First-principles data

Calculations on hexagonal Si3N4 [No. 176] (isostructural with β-Si3N4, uniaxial deformation normal to the (11-20) plane, Poisson contraction not allowed) with r2SCAN yield a volume change (at 18% tensile strain) of 18.0 %, a volume change (at 20% tensile strain) of 19.9 %, a volume change (at 21% tensile strain) of 21.0 %, a volume change (at 21.8% tensile strain) of 21.8 %, a volume change (at 22.5% tensile strain) of 22.5 % and a volume change (at 24% tensile strain) of 24.0 %.

With B2GP-PLYP-D3(BJ)//ωB97X-D3(BJ), we obtain for the gas-phase dissociation GeCl(NMe2)2 → Ge(NMe2)2 + Cl (remark: not checked against measurements) a bond dissociation energy at 0 K of 2.20 eV.

With PBEsol on r²SCAN+rVV10 geometries, we obtain for a vacancy of O at the 180° domain wall on (010) in polar orthorhombic (Pca21) HfO2 (with the tetragonal pattern kept and the polar layers in register, at -1% biaxial strain across the polar axis, charge +2, defect at (0.25, 0.25, 0.25) of the non-polar parent's cell, 4-fold O site, one defect per 53 Å² of wall) (remark: not checked against measurements; uncorrected for its images' field, which can attract the wall) a size of its energy difference between the two domains of 0.001 eV.

With LAK on r²SCAN geometries, we obtain for an O atom (bonded to 2 In and 1 Zn; 3.06 Å from the defect) at interstitial H (charge -1; as H on metal; nearest metals Zn at 1.6 Å, In at 2.3 Å, In at 2.6 Å, Ga at 3.4 Å and In at 3.6 Å) in amorphous In-Ga-Zn-O (In:Ga:Zn = 2:2:1) (remark: such values missed their lab check; a learned potential made the glass; usually not the lowest form at this charge) a quadrupole coupling C_Q of ¹⁷O of 3.46 MHz.